First-principles data

| Crystal | Symmetry | Case | Functional | Phonon frequency below which 50% of the heat is carried for a grain size of 100 nm [cm⁻¹] | Phonon frequency below which 90% of the heat is carried for a grain size of 100 nm [cm⁻¹] |
|---|---|---|---|---|---|
| quadruple perovskite DyCu3Fe4O12 | Im-3 | at 600 K | r2SCAN+U | 131 | 528 |
| A-site-ordered perovskite NdCu3Fe4O12 | - | evaluated at temperature T = 300 K | r2SCAN+U | 91 | 263 |